DFT results

1. a free-standing (011) film of 8 cation layers cut from polar orthorhombic (Pca21) HfO2, polar axis c, with 2 H2O taken up on each face per 37 Å² cell: LDA on r2SCAN+rVV10 geometries (remark: not checked against measurements; sensitive to the arrangement of H) electron potential energy in vacuum outside the positive polar surface minus that outside the negative one -2.22 eV
2. freestanding (011)-oriented Hf0.5Zr0.5O2 thin film 8 cation layers thick, cut from the ferroelectric orthorhombic Pca2_1 phase, polar axis c, Hf and Zr in alternate planes, with 1 × (O replaced by N on the positive face and H⁺ added on the negative face) per 37 Å² cell: PBEsol on r2SCAN+rVV10 geometries (remark: not checked against measurements; sensitive to the arrangement of H) electron potential energy in vacuum outside the positive polar surface minus that outside the negative one 0.24 eV
3. freestanding (101)-oriented ZrO2 thin film 8 cation layers thick, cut from the ferroelectric orthorhombic Pca2_1 phase, polar axis c, at +1.5% biaxial strain, with 1 × (OH⁻ added on the positive face and H⁺ added on the negative face) per 38 Å² cell: HSE06 on r2SCAN+rVV10 geometries (remark: not checked against measurements; sensitive to the arrangement of H) electron potential energy in vacuum outside the positive polar surface minus that outside the negative one 1.67 eV, shift in bulk-based ionization potential from the bare-slab value (averaged over both surfaces) 0.24 eV